Simulation summary

r2SCAN predicts that ordered CuGa0.5Al0.5Se2 [#82] has an electron effective mass of 0.14 electron masses.
r2SCAN+rVV10 predicts that RhInSe2Cl2 [#11] has an electron effective mass of 1.20 electron masses.
r2SCAN predicts that NaNbO2 [P63/mmc] has an electron effective mass of 1.41 electron masses.
r2SCAN gives alpha-hafnium nitride iodide an electron effective mass of 0.45 electron masses.
r2SCAN gives chalcopyrite magnesium silicon arsenide an electron effective mass of 0.36 electron masses.
r2SCAN+rVV10 gives HfCaTl2S4 [#15] an electron effective mass of 0.97 electron masses.
r2SCAN gives SrMn2N2 [I4/mmm] an electron effective mass of 0.32 electron masses.
r2SCAN predicts that Si4CH3Br [#143] has an electron effective mass of 0.34 electron masses.